Ta$_2$MoAlN$_2$ in P2$_1$/m, Ta-site W (WTa) (site 1 of 2), 1 in 8
functional: MACE-MPA-0 (machine-learned potential)
substitution energy E$_{sub}$: 1.84 eV

Cd5ZnS3Te3 in Cm, neutral Te-on-Cd antisite (site 4 of 5), 36-atom cell
functional: r²SCAN
mean outward relaxation of the nearest neighbours around the defect: 0.152 Å
greatest distance moved by any host atom: 0.333 Å

Co$_2$Al$_3$ in R-3m, (10-11) surface, 4.7 Å film
functional: MACE-MPA-0 (machine-learned potential)
surface energy γ: 1.65 J/m2

IrRh$_3$P$_8$ in P1
functional: r²SCAN
strong-absorption onset (α = 10 μm⁻¹): 1.507 eV
589 nm reflectivity: 45.43 %
index of refraction at 589 nm: 4.859
k at 589 nm: 1.134
index of refraction at 193 nm: 1.842
k at 193 nm: 2.342

CaMgSc$_2$Zn$_4$ in R-3m
functional: HSE12s
electronic DOS in a window of about ±0.4 eV centered on the Fermi energy: 0.434 states/eV per atom

TiPdZnAl in F-43m
functional: r²SCAN
electronic DOS in a window of about ±0.2 eV centered on the Fermi energy: 0.468 states/eV per atom
mean carrier speed at the Fermi energy: 4.325 10⁵ m/s

V$_5$W$_2$Cr in I4/mmm, (100) surface, 10.6 Å film
functional: HISS
remark: doubtful: it includes the strain energy of another functional's geometry
surface energy γ: 3.22 J/m2

MnPd9Ga2 in P4/mmm
functional: r²SCAN
remark: not the ground state
a: 3.916 Å
unit cell dimension c: 11.50 Å

V$_6$MoAl in Pm-3, neutral vacant Mo site (Va$_{Mo}$), 32-atom cell, from the pure elements
functional: PBEsol
defect formation enthalpy ΔH$_f$: 3.10 eV

SrRuCoAs2 in I-4m2, neutral Sr vacancy, 25-atom cell
functional: BEEF-vdW
electronic DOS in a window of about ±0.4 eV centered on the Fermi energy: 0.437 states/eV per atom

AgIn$_3$ in P-6m2, (11-20) surface, 9.7 Å film
functional: SCAN+rVV10
remark: doubtful
electronic DOS in a window of about ±0.2 eV centered on the Fermi energy: 0.297 states/eV per atom

PdAl$_2$ in Fm-3m, (110) surface, 14.6 Å film
functional: PBEsol
work function: 4.52 eV

AgCu$_7$ in P2/m
functional: r²SCAN
a: 4.469 Å
length of lattice vector b: 2.604 Å
unit cell dimension c: 8.553 Å

VW2Cr3 in P4/mmm, (110) surface, 8.4 Å film
functional: HSE06
electronic DOS in a window of about ±0.2 eV centered on the Fermi energy: 0.536 states/eV per atom

ordered Mg$_{0.75}$Hg$_{0.25}$Te$_{0.75}$Se$_{0.25}$ in R3m
functional: MS2
remark: doubtful: it includes the strain energy of another functional's geometry
ΔH$_{mix}$ relative to Mg$_3$HgTe$_4$ (P-43m) and Mg$_3$HgSe$_4$ (P-43m): 9.265 meV/atom

FrK$_2$As in Fm-3m, (110) surface, 8.8 Å film
functional: r²SCAN
surface energy γ: 0.31 J/m2

potassium cuprate(III) in Cmcm
functional: PBEsol
calculated lowest direct band-gap energy E$_{dir}$: 1.270 eV

KCl3 in P-1, (001) surface, 7.6 Å film
functional: LDA
IP: 7.27 eV

Na3H2I, (100) film, about 9 Å thick (on the ordered crystal's own axes), with K for the outermost Na
functional: HISS
calculated energy band gap: 4.24 eV

ScMoC$_2$, (11-20)-cut slab, about 8 Å thick (on the ordered crystal's own axes), with Lu for the outermost Sc
functional: HSE06
magnetic moment: 0.15 μB per atom

TiPd$_2$ in I4/mmm, (001) surface, 17.2 Å film
functional: HSE06
remark: doubtful: it includes the strain energy of another functional's geometry
surface energy γ: 1.72 J/m2

Ti2Ni2Sn in P42/mnm, (100) surface, 6.7 Å film
functional: LDA
remark: doubtful: it includes the strain energy of another functional's geometry
surface energy γ: 2.22 J/m2

Heusler ZrCo$_2$Al, (110) surface, 8.5 Å film
functional: HSE06
remark: doubtful: it includes the strain energy of another functional's geometry
surface energy γ: 2.01 J/m2

ZnAlGaSiAs$_4$ in I-4
functional: SevenNet-0+D3(BJ) (machine-learned potential)
volume per atom: 22.3 Å^3/atom